DFT results

Crystal & Space group & Case & Functional & Remark & Result \\
\hline
NiCoAg$_5$Fe$_3$ & No. 6 & - & PET-OMat-S (machine-learned potential) & - & G$_{Hill}$ 40.11 GPa; polycrystalline Young's modulus (Hill) 108.1 GPa; ν$_H$ 0.348; speed of sound (longitudinal, polycrystalline) 4.310 km/s; isotropic aggregate V$_S$ 2.081 km/s; Debye temperature derived from elastic moduli 283.8 K \\
C$_5$OsSe$_5$ & No. 15 & - & LDA & - & directionally averaged hole effective mass (harmonic mean) 1.098 m0 \\
Ca$_2$SrTeN$_4$ & No. 31 & - & TASK & doubtful & directionally averaged hole effective mass (harmonic mean) 2.091 m0 \\
Al$_5$Mn$_3$ & No. 65 & - & PET-OMat-S (machine-learned potential) & - & K$_0$ 112 GPa \\
ZnBiPTe & No. 166 & at the lattice parameters of YZnPTe & HSE06+D3(BJ) & - & calculated energy gap 0.7 eV \\
InTiF$_6$ & No. 166 & - & r2SCAN & - & cell volume per atom 12 Å³/atom \\
Mg$_2$GeSe$_4$ & No. 227 & - & SevenNet-0 (machine-learned potential) & - & cell volume per atom 24 Å³/atom \\
Cd$_3$SSe$_2$ & No. 156 & [0001] axis strained by +3.6%, remaining dimensions unchanged & PBE0@PBE & - & calculated energy gap 2.0 eV \\
barium metatantalate (BaTa$_2$O$_6$) & No. 12 & - & HSE06 & - & ⟨d⟩ from the Ba site to its 6 NNs 2.667 Å \\
SnPb$_5$Se$_6$ & No. 164 & under biaxial strain of +1% in the (11$\bar{2}$0) plane & SevenNet-0 (machine-learned potential) & - & energy difference ΔE with respect to the unstrained lattice 1.238 meV/atom; mean in-plane stress (negative in compression) 0.656 GPa \\
MnCuO$_2$ & No. 2 & under uniaxial strain of +2% in the [100] direction & PBEsol & - & net spin moment 0.0 μB/atom \\
TaNa$_3$SeTe$_3$ & No. 160 & - & PET-OMat-S (machine-learned potential) & - & formation enthalpy -0.7 eV per atom \\